{"compound": "LiCu2VS4", "space_group": "Fmm2", "method": "Slack's formula on r2SCAN's elastic constants", "phonon thermal conductivity at T = 300 K (Slack model) [W m⁻¹ K⁻¹]": 1.3}
{"compound": "Cu2BiYS4", "space_group": "P3m1, no. 156", "method": "Slack's formula on r2SCAN's elastic constants", "phonon thermal conductivity at T = 300 K (Slack model) [W m⁻¹ K⁻¹]": 3.5}